First-principles data

When SnSe2 (P-3m1) is measured, the electron affinity is 5.18 eV (n-type). We ran HSE06+D3 on a 2D sheet of SnSe2 (R-3m, rhombohedral) (5L) and found that its CBM depth below vacuum is 5.31 eV.
We ran r²SCAN on a 2D sheet of CrGaSe3 (P2_1/m, monoclinic) (2L) and found that its CBM depth below vacuum is 4.77 eV.